Calculated properties

Si nitride Si-N bond cleavage by F⁻ (Si(OH)3-N(SiH3)2 cluster, water as solvent), 3 additional explicit water molecules, 1 M etchant, associative pathway, not the lowest path found
functional: LC-ωPBE-D3(BJ)/SMD//B3LYP-D4
remark: this method missed its lab check; ωB97M-V's Si-N barriers are far below those from measured etch rates
ΔG‡ at 25 °C (maximum rise in G from the reactants or any prior minimum): 90.6 kJ mol⁻¹

amorphous Si3N4 with 4.3 NH2 and 4.3 NH per nm², TiCl4 adsorbed on a full inhibitor layer of acetylacetone (enol) (bound by Hacac + NH2* → C5H7O2* + NH3; 3.4 per nm²), 1.16 nm² cell
functional: transition-state theory on ωB97M-V//r2SCAN+rVV10
remark: not checked against measurements; one patch of a glass that a learned potential made; the slab has a lower form; with estimated vibrations
E_a(molecular desorption, 250 °C) in the Arrhenius rate law: 0.89 eV
decadic logarithm of the molecular desorption rate constant in s⁻¹ at 150 °C: 6.4
decadic logarithm of the molecular desorption rate constant in s⁻¹ at 250 °C: 8.4
decadic logarithm of the molecular desorption rate constant in s⁻¹ at 350 °C: 9.8

low-density non-crystalline InGaZnO4 (mass density 5.53 g/cm³), Zn atom (bonded to 4 O; 3.67 Å from the defect) at an O vacancy (charge +2; the missing O was bonded to 3 In; nearest metals In at 2.3 Å, In at 2.4 Å, In at 3.0 Å, Ga at 3.5 Å and In at 3.6 Å)
functional: HSE06 on r2SCAN geometries
remark: such values missed their lab check; a learned potential made the glass; includes a lasting rearrangement of the glass
C_Q(⁶⁷Zn): -31.7 MHz

Si–O bond cleavage in Si(OH)3-OSi(OH)3 (a cluster model of SiO2) by HCl in aqueous solution, 3 more waters included explicitly, 1 mol dm⁻³ etchant with its components already associated, proceeds associatively
functional: ωB97M-V/SMD//B3LYP-D4
remark: this method missed its lab check
ΔG‡ at 25 °C (maximum rise in G from the reactants or any prior minimum): 79.6 kJ mol⁻¹
log10 of the Eyring rate constant per bond (s⁻¹) at 25 °C and 1 M preassociated etchant: -1.2

CH2C(O)O on Ru(10-15)
functional: rev-vdW-DF2
shortest C-Ru distance (adsorbate C, surface Ru): 2.20 Å
shortest O-Ru distance (adsorbate O, surface Ru): 2.01 Å
internal C-H bond length of the adsorbate: 1.09 Å
internal C-C bond length of the adsorbate: 1.45 Å
internal C-O bond length of the adsorbate: 1.32 Å

reaction 2 Ru(dmbd)(CO)3(g) + 3 SiCl4(g) + 4 H2(g) → Ru2Si3(s) + 4 CH3CCH(g) + 6 CO(g) + 12 HCl(g), dmbd: 2,3-dimethylbutadiene
functional: CCSD(T) with measured sublimation enthalpies and rev-vdW-DF2's formation energy of the solid
heat of reaction at 298 K (ΔH): 16.08 eV

MoCl2(ads) → MoCl(ads) + Cl(ads) on Mo(110) at a Cl precoverage of 7.1 nm⁻², periodic surface cell of 1.12 square nanometres
functional: RPBE//rev-vdW-DF2
remark: the saddle has no imaginary mode on a rigid slab; the layer rearranges into a higher form than its reference, and a lower one may exist
transition-state energy relative to that on the clean surface, both referenced to the gas phase: 2.48 eV

the first transition state in the aqueous cleavage of the Si-Ge bond of SiH2(OH)-Ge(SiH3)3 (a cluster model of SiGe) by OH⁻, 3 further explicit waters, etchant at 1 mol/L, direct path with no adduct; at this point: Si-O forms, Si-Ge breaks and H transfer
functional: B3LYP-D4/C-PCM
Si–Ge(leaving group) distance: 2.462 Å
magnitude of the imaginary vibrational frequency: 141 cm^-1
silicon–oxygen separation along the forming bond: 2.173 Å
attack angle relative to the bond to the leaving group: 179 degrees

slab model of the orthorhombic Pca21 ZrO2 (101) surface (free-standing, 8 cation layers), polar c axis, 1 O²⁻ moved from the negative face to the positive face per 1×2 surface supercell of 74 Å²
functional: r2SCAN+rVV10
remark: not checked against measurements; the k-mesh can miss a band edge
electron affinity from the bulk CBM at the positive polar surface: 2.45 eV
depth of the bulk conduction band minimum below the vacuum level of the negative polar face: 2.05 eV

amorphous mixed oxide of indium, gallium and zinc in the atomic proportions 2:3:1, O atom (neighbours Ga at 1.84 Å (which has 3 O), In at 2.09 Å (5 O), In at 2.15 Å (6 O); 3.53 Å from the defect) at an O vacancy holding one H (charge 0; as H on metal; the missing O was bonded to 1 In and 2 Ga; nearest metals Ga at 1.9 Å, In at 1.9 Å, Ga at 2.1 Å, Ga at 3.1 Å and Ga at 3.6 Å)
functional: LAK on r2SCAN geometries
remark: a learned potential made the glass; this form is never the stable one in HSE06
local s spin magnetization inside the PAW sphere: 0.005 electrons
on-site p spin magnetisation within the PAW radius: 0.060 electrons

(010) surface of fluorinated β-Ga2O3, 11.6 F atoms/nm², reaction Ga(OH)* + F* + H2O(g) → Ga(OH)2* + HF(g) at a top Ga atom (originally bonded to 3 F and 2 O), in-plane supercell area: 1.37 nm2
functional: RPBE//r2SCAN+rVV10
remark: not checked against measurements; the surface is metastable, as it has a lower form
energy of reaction for ligand uptake: 0.02 eV

dissociative attachment process e + SiHClI2 → Cl + SiHI2⁻ in the gas phase
functional: r2SCAN-D4//ωB97X-D3(BJ)
remark: not checked against measurements
thermochemical onset at 0 K: 1.75 eV

the reaction O3* → O2* + O* on Ni(111)
functional: harmonic transition-state theory on RPBE//rev-vdW-DF2
remark: it probably has a faster way to split; no saddle, as the path falls straight to the products
log10 of the reverse rate constant in s⁻¹ at 300 °C, per site at unit coverages: -9.6
common logarithm of the reaction probability per molecule striking the surface from the gas at 300 °C: 0.0

decomposition of adsorbed MoF6 to adsorbed MoF5 and adsorbed F on silicon-terminated tetragonal MoSi2(112) with 16.9 extra silicon atoms preadsorbed per square nanometer, periodic surface cell of 1.24 square nanometres
functional: harmonic transition-state theory on r2SCAN+rVV10//rev-vdW-DF2
remark: the same calculation in rev-vdW-DF2 missed its lab check on clean surfaces' barriers; the layer has a lower arrangement that the search missed; the surface itself rearranges; counts from the reactant's rearranged layer; only an estimate, as no saddle converged; further bonds break past the saddle
common logarithm of the reaction probability per molecule striking the surface from the gas at 300 °C: 0.0

SiO2(101) (α-cristobalite) with a surface hydroxyl density of 4.9 nm⁻² in the form of single silanols, etch step (*O)2SiF2 + HF(g) → (*O)SiF3 + *OH (HF breaking the Si-O back bond; once the site has reacted with 1 HF), in-plane supercell area: 1.63 nm2
functional: transition-state theory on ωB97M-V//r2SCAN+rVV10 with a CCSD(T) cluster correction
remark: r2SCAN+rVV10 missed its lab check on barriers; a higher saddle may lie on the way
log10(rate/s⁻¹) per free site, from the gas at 1 Torr and 25 °C: -14.8
log10(rate/s⁻¹) per free site, from the gas at 1 Torr and 250 °C: -7.7
log10(rate/s⁻¹) per free site, from the gas at 1 Torr and 600 °C: -3.9
log10 of the rate constant (s⁻¹) from the adsorbed state at 25 °C: -13.5
log10 of the rate constant (s⁻¹) from the adsorbed state at 250 °C: -2.6
log10 of the rate constant (s⁻¹) from the adsorbed state at 600 °C: 3.2

interstitial H near the interface of amorphous ZrO2 on amorphous SiO2, 1.3 Å into the amorphous SiO2 from interface 1, bonded to 1 O at charge +1, bonded to 1 Si at charge -1, Fermi level at the VBM of amorphous ZrO2, against H2 molecules
functional: HISS
remark: one site in one model; the H stays a proton, with its electrons on the stack's own atoms; not checked against measurements
formation energy of the 0 charge state: 1.93 eV

splitting of GeF3-OSiH3 (model cluster for the oxide of SiGe) at its Ge–O bond with HF2⁻ as the etchant in aqueous medium, extra explicit waters: 3, etchant: 1 M, mechanism: associative
functional: ωB97M-V/SMD//B3LYP-D4
remark: this method missed its lab check; in ωB97M-V/SMD it lies below a neighboring minimum, so is no barrier from that side
relative Gibbs energy of the third transition state (hydrogen transfer, 25 °C, separated reactants = 0): -89.5 kJ mol⁻¹

N* on Ge(100)-(2×1) (1 OH + 1 H per dimer, all OH on the same side of the row), coverage 0.78 per nm², reacted: NH (with H from the surface, on Ge)
functional: rev-vdW-DF2//r2SCAN+rVV10
remark: not checked against measurements; other products may be lower
reactive adsorption energy from the gas (negative if exothermic): -4.20 eV

elementary step IrF6* + * → IrF5* + F* on Ir(111)
functional: RPBE//rev-vdW-DF2
activation energy (E_a) relative to the adsorbed reactant state: 0.47 eV
E_a,app (from the gas-phase reactant): -0.74 eV

amorphous In2O3, In atom (with a share of the trapped electrons; neighbours O at 2.11, 2.20, 2.21 and 2.22 Å; nearest metal In at 3.11 Å; 1.69 Å from the defect) at an O vacancy (charge 0; the missing O was bonded to 3 In; nearest metals In at 1.7 Å, In at 2.0 Å, In at 2.6 Å, In at 3.8 Å and In at 3.8 Å)
functional: r²SCAN
remark: not checked against measurements; a learned potential made the glass; it may ionize in a larger cell; with the core hole its sign may differ
initial-state In 1s core-level shift (CLS) from the mean In binding energy in the defect-free film: 0.37 eV
In 1s binding energy shift without final-state effects, relative to the same atom in the absence of the defect: 0.66 eV

gas-phase dissociative ionization e⁻ + AsEt2 → AsEt⁺ + C2H5 + 2 e⁻
functional: r2SCAN-D4//ωB97X-D3(BJ)
remark: not checked against measurements
thermochemical onset at 0 K: 10.78 eV

α-Al2O3 [R-3c], C on Al's site next to interstitial H, charge 0, C3 symmetry
functional: RPBE at r2SCAN's lattice
C-H bond distance at the defect site: 1.046 Å

tetragonal-phase (P4mm) PbTiO3(001) with SrO-terminated SrIrO3(001) top and bottom contacts shorted together, 17 cation planes thick, ending in TiO2, cubic perovskite SrIrO3 strained to fit the film, abrupt single-domain model, planes counted from the interface that the polarization points away from
functional: r2SCAN+rVV10
remark: not checked against measurements
DOS at the Fermi level in cation layer 1: 0.0024 per eV per cation
DOS at the Fermi level in cation layer 2: 0.0013 per eV per cation
DOS at the Fermi level in cation layer 3: 0.00013 per eV per cation
DOS at the Fermi level in cation layer 4: 2e-05 per eV per cation
DOS at the Fermi level in cation layer 5: 3.7e-06 per eV per cation
DOS at the Fermi level in cation layer 6: 3e-07 per eV per cation

decomposition of adsorbed cyclo[CH2CH2CH2CHCH2CH2CHCH] to adsorbed 1,5-cyclooctadiene and adsorbed H on Rh(111), cod: 1,5-cyclooctadiene
functional: optB88-vdW//rev-vdW-DF2
remark: the same calculation in rev-vdW-DF2 missed its lab check
activation energy (E_a) relative to the adsorbed reactant state: 0.51 eV